formula & space group & functional & number of electrons in occupied 5p states per Sn atom & mean energy of the filled tin 5p states measured from the Fermi level [eV] \\
\hline
tetragonal Pd2AlSn & #123 & r²SCAN & 2.6 & -4.11 \\